Simulation summary

crystal & case & theory & remark & reaction energy (electronic) [eV] & ΔG$_{rxn}$ (200 °C, each gas at 1 bar) [eV] & ΔG$_{rxn}$ (300 °C, each gas at 1 bar) [eV] & ΔG$_{rxn}$ (400 °C, each gas at 1 bar) [eV] \\
\hline
reaction Ni(EtCp)2(g) + 5 chd(g) → Ni(s) + 2 EtCpH(g) + 5 C6H6(g) + 4 H2(g) & EtCpH: 1-ethylcyclopentadiene, chd: 1,3-cyclohexadiene & r2SCAN+rVV10//rev-vdW-DF2 & this method missed its lab check, putting depositions too far uphill & -1.22 & -4.88 & -5.46 & -6.06 \\